Computed values

compound & space group & theory & result \\
\hline
AcGe & Cmcm, #63 & r2SCAN meta-GGA & V/N 30 Å³/atom \\
Tl2Pd3S4 & Fmmm & r2SCAN meta-GGA & mass per unit volume 6.96 g/cc; decomposition energy (negative if stable) 19 meV/atom; cohesive energy 3.60 eV per atom \\
Ti₄As₃(100) surface & I4̄3d, #220 & r2SCAN meta-GGA & work function φ 4.2 eV \\
lithium zinc germanate & Pc, #7 & r2SCAN meta-GGA & mass per unit volume 4.16 g/cc; decomposition energy (negative if stable) -35 meV/atom; cohesive energy 4.53 eV per atom \\